Compound & Symmetry & System & Method & Remark & Result & expt. \\
\hline
Ti2WRu & P4/mmm & Pd substituting for Ru, 10% Pd & r²SCAN & - & lattice parameter along the a axis 3.095 Å; unit-cell edge length c 6.339 Å; average bond length at the dopant site (8 nearest neighbors) 2.717 Å; relative variation of the volume per atom 0.311 % & - \\
Ga2Ag3Ca & P6/mmm & - & LDA & - & DOS near EF (about ±0.4 eV) 0.400 states/eV per atom & - \\
ZnNi2Co (10-10) surface & R-3m & 4.3 Å thick layer & r²SCAN & - & work function 4.6 eV & - \\
Ga40Mo8Ge & R-3 & neutral B in an interstitial position, 49-atom host supercell, chemical potentials taken from the elemental phases & MACE-MPA-0 (machine-learned potential) & - & formation energy E_f 1.2 eV & - \\
Al3Ni3Co2 & Amm2 & - & PBEsol & - & magnetic moment 0.1 Bohr magnetons per atom & - \\
Pd9MnCa2 & P4/mmm & neutral Pd monovacancy (site 3 of 4), 24-site supercell & PBEsol & - & DOS near EF (about ±0.4 eV) 0.781 states/eV per atom; spin polarization near the Fermi level 0.09 %; net spin magnetic moment per cell 9.024 Bohr magnetons; highest spin moment of any atom 3.882 Bohr magnetons & - \\
TiZr2HfS8 & Pm & nanosheet, layer count 2 & PET-MAD-S 1.6+D3(BJ) (machine-learned potential) & - & cleavage energy Ecl 0.4 J m-2 & - \\
CsCuBi2S4 & Cmcm & Cl substituting for S (next to 2 Cu), 12.5% Cl & r2SCAN+rVV10 & doubtful: the moment doesn't fit the electron count, so bands are partly filled on this k-mesh & computed widest band gap in the vicinity of the Fermi level 0.689 eV; computed energy of the lowest unoccupied state relative to the highest occupied state 0.000 eV & - \\
Ag2Cu3 & P4/nmm & Cd substituting for Ag (13-fold site), 1 in 16 & rVV10 & - & DOS near EF (about ±0.4 eV) 0.293 states/eV per atom & - \\
LaCu6In6 & C2/m & Sn substituting for In (site 2 of 3), 1 in 12 & PET-OMAD-S (machine-learned potential) & - & substitution energy E_sub -0.1 eV & - \\
VMg4N4 & P-43m & - & r2SCAN+rVV10 & - & DOS near EF (about ±0.4 eV) 0.252 states/eV per atom; spin polarization near the Fermi level 99.99 %; highest spin moment of any atom 1.145 Bohr magnetons & - \\
FeMn2As & F-43m & - & PBEsol & - & lattice parameter along the a axis 5.632 Å & - \\
Au3Ca2Sr (101) surface & P4/mmm & 13.8 Å thick layer & PBEsol & - & specific surface energy 0.9 J m-2 & - \\
CoCuSn4 & P4/mmm & (101) surface, 3.6 Å film & PBEsol+SOC & - & DOS near EF (about ±0.2 eV) 0.878 states/eV per atom; highest spin moment of any atom 0.898 Bohr magnetons; maximum absolute local orbital moment 0.116 Bohr magnetons & - \\
In3GaSe3S & - & neutral Se-on-S antisite in a sheet, 32-atom cell, from the pure elements & r2SCAN+D3(BJ)-ATM & doubtful: it includes the strain energy of another functional's geometry & formation energy E_f 0.2 eV & - \\
Pb6Se5Te & C2/m & neutral Se vacancy (site 1 of 3), 36-atom cell & r²SCAN & - & computed energy of the lowest unoccupied state relative to the highest occupied state 0.000 eV & - \\
NiCoFe2 (11-20) surface & R3m & 4.9 Å thick layer & r²SCAN & doubtful: the cells may differ in a second way, such as a distortion that only some of them made, so their differences needn't come from the stated change & avg. NN distance rNN 2.378 Å; extent of the slab's atomic coordinates along the surface normal 3.867 Å; shortest interatomic contact 2.310 Å & - \\
Be2Si2PSbAs2 & P1 & - & MACE-MPA-0 (machine-learned potential) & - & highest Γ-point phonon frequency of the simulation cell 571.5 cm⁻¹ & - \\
ErCu2In & Fm-3m & - & PBEsol & - & lattice parameter along the a axis 6.524 Å & a = 6.581 Å (MnCu2Al type) \\
Ni2Co7Ir (100) surface & C2/m & 6.2 Å thick layer & PBEsol & - & DOS near EF (about ±0.2 eV) 1.335 states/eV per atom; spin polarization near the Fermi level -57.63 %; highest spin moment of any atom 1.909 Bohr magnetons & - \\
NiMoB2 (001) surface & Pnma & 13.4 Å thick layer & PBEsol & - & work function 4.7 eV & - \\
LaAuGaAl2 & Imm2 & (100) surface, 6.5 Å film & HSE06 & doubtful: it includes the strain energy of another functional's geometry & specific surface energy 1.2 J m-2 & - \\
lithium manganese(III) oxide & Fddd & neutral O self-interstitial, 32-atom host supercell, chemical potentials taken from the elemental phases & r²SCAN & - & formation energy E_f 2.1 eV & - \\
SnZrTe4 & Cmc2_1 & nanosheet, number of layers: 1 & LDA & - & EA 4.1 eV & - \\
ilmenite-type ZnSiO3 & R-3 & Ge substituting for Si, 7.14% Ge & HSE06 & - & computed widest band gap in the vicinity of the Fermi level 5.778 eV; computed energy of the lowest unoccupied state relative to the highest occupied state 5.778 eV & - \\
Ga3AlTe10 & Cm & - & r2SCAN+rVV10 & - & avg. distance from Ga to its 4 NNs 2.661 Å; avg. distance from Al to its 4 NNs 2.652 Å & - \\
L12 Ru3Nb & - & - & GAM & - & DOS near EF (about ±0.4 eV) 1.198 states/eV per atom & - \\
Cu6CaO8 & Fm-3m & neutral H in an interstitial position, 30-site supercell & r²SCAN & - & DOS near EF (about ±0.4 eV) 0.416 states/eV per atom & - \\
Ba2SrAu3O6 & C2/m & - & PBEsol & - & formation energy per atom -1.4 eV per atom & - \\
Ir4AlIn2Sn3 & P2/m & - & OFR2 & doubtful: it includes the strain energy of another functional's geometry & Ir4In3Sn3–Ir4Al3Sn3 mixing energy (P2/m endmembers as reference) -18.56 meV per atom & - \\
La2AsSe & P4/mmm & (110) surface, 6.1 Å film & HISS & doubtful: it includes the strain energy of another functional's geometry & specific surface energy 0.6 J m-2 & - \\
ScCl2Br & C2/m & - & r2SCAN+D3(BJ) & - & bulk modulus B0 17 GPa & - \\